DFT results

Calculations on the point defect N_O in IGZO (P2/m, #10) (Ga and Zn ordered in rows, charge +1, spin 1, on the O site with 2 Ga and 2 Zn at a mean 1.99 Å, about Cs symmetry, nucleus: O with 2 Ga at 1.88 to 1.94 Å and 1 Zn at 2.05 Å, 2.83 Å from the atom with the most spin, mean of 2 alike) with DD-PBE0 on HSE06 geometries (remark: this charge is never the stable one; the sign means little, as η is near 1) yield an oxygen-17 quadrupole coupling constant (QCC) of 3.58 MHz.